Calculated properties

rhombohedral La₂MnNiO₆ by r²SCAN → lattice constant a 5.507 Å, lattice constant c 13.19 Å, density 7.011 g/cm³, mean distance to the nearest neighbour 2.021 Å
La₂ScInO₆ (P2₁/c) by MS-PBEl → calculated smallest direct gap 4.049 eV
LuCoGaO₄ (Cm), at 6 GPa by r2SCAN+rVV10 → mean electron effective mass 0.40 electron masses
PbB₂SnO₆ (R3̄) by r²SCAN → density 6.065 g/cm³, mean distance to the nearest neighbour 1.566 Å, lattice constant a 4.989 Å
ZrPt₂S₃Se₃ (P3m1) by rVV10 → lowest optical phonon at the zone centre (negative if imaginary) 27.24 cm⁻¹
monoclinic LaTaO₄ (P2₁/c) by GGA-PBEsol → formation energy -3.3 eV per atom
Ba₃W₂O₉ (R3̄m) by HSE06 → formation energy -2.7 eV per atom
AgZnSbSe₂ (P2₁/m) by GGA-PBEsol → mean distance from the Zn site to its 5 nearest neighbours 2.833 Å
HgGe₂SnSe₄ (Cmmm), on the lattice of HgGe2SnS4 by GGA-PBEsol → density of states within about 0.2 eV of the Fermi level 0.294 states/eV per atom
In₇P₅As₂ (I4̄m2) by MACE-MPA-0+D3(BJ) (machine-learned potential) → volume 27 Å³ per atom
MgSn5Se6 (C2/m) by HSE06 → density 5.718 g/cm³, mean distance to the nearest neighbour 2.848 Å, lattice constant a 7.311 Å, lattice constant b 12.57 Å, lattice constant c 7.312 Å, β of the conventional cell 109.3 °
Cu₂ZnSnS₄ (Fmm2) by GW (G0W0 from r2SCAN) → calculated band gap 0.5 eV
Y₄InGaN₂ (P6̄m2) by r²SCAN → volume 21 Å³ per atom
Ruddlesden–Popper Sr₄Ti₃O₁₀ by r²SCAN → volume 13 Å³ per atom
LiFeBr₂I₂ (C2), -0.75% biaxial strain in the (001) plane by r²SCAN → calculated band gap 1.5 eV
Cu2HgSnS2Se2 (P1) by r²SCAN → volume 23 Å³ per atom